Calculated properties

According to r2SCAN+rVV10, C11H10Cl2CuIN2S2 in P-1 has an elastic modulus c24 of -3.1 GPa, an elastic modulus c25 of -1.9 GPa, an elastic modulus c26 of 4.1 GPa, an elastic modulus c34 of 0.2 GPa, an elastic modulus c35 of 4.0 GPa and an elastic modulus c36 of 2.0 GPa.
At the DFT-r2SCAN level, Ti2Zr in Cmcm shows an elastic modulus c11 of 117 GPa, an elastic modulus c12 of 84.8 GPa, an elastic modulus c13 of 57.3 GPa, an elastic modulus c22 of 145 GPa, an elastic modulus c23 of 65.1 GPa and an elastic modulus c33 of 144 GPa.
According to DFT-r2SCAN, TiFeIrGa in F-43m has an elastic modulus c11 of 336 GPa, an elastic modulus c12 of 133 GPa and an elastic modulus c44 of 135 GPa.
At the DFT-r2SCAN level, Cr4CoNiS8 in F-43m shows an elastic modulus c11 of 132 GPa, an elastic modulus c12 of 69.9 GPa and an elastic modulus c44 of 48.8 GPa.
At the DFT-r2SCAN level, NiMnLa2Ge4 in Amm2 shows an elastic modulus c11 of 133 GPa, an elastic modulus c12 of 46.0 GPa, an elastic modulus c13 of 74.9 GPa, an elastic modulus c22 of 125 GPa, an elastic modulus c23 of 69.2 GPa and an elastic modulus c33 of 136 GPa.
According to DFT-r2SCAN, Ba3HfZr2O9 in P-3m1 has an elastic modulus c11 of 299 GPa, an elastic modulus c12 of 94.8 GPa, an elastic modulus c13 of 104 GPa, an elastic modulus c33 of 291 GPa, an elastic modulus c44 of 111 GPa and an elastic modulus c14 of -12.4 GPa.
At the DFT-r2SCAN level, Sc4As3S in Cmmm shows an elastic modulus c44 of 53.9 GPa, an elastic modulus c55 of 88.0 GPa and an elastic modulus c66 of 53.7 GPa.
At the DFT-r2SCAN level, Nb5Ta in Cmmm shows an elastic modulus c11 of 223 GPa, an elastic modulus c12 of 176 GPa, an elastic modulus c13 of 138 GPa, an elastic modulus c22 of 217 GPa, an elastic modulus c23 of 145 GPa and an elastic modulus c33 of 257 GPa.